{"compound": "unsupported (100) nanosheet comprising 6 cationic layers of orthorhombic Pca21-HfO2", "system": "polarization along c, 1×2 supercell, unpassivated, 1 Ce on Hf sites per 51 Å², in the surface cation layer", "method": "r2SCAN on r2SCAN+rVV10 geometries", "remark": "the same calculation in r2SCAN+rVV10 missed its lab check; includes a lasting rearrangement of the host", "energy change on moving Ce from the film's middle to the site, negative if favorable [eV per Ce]": -1.005}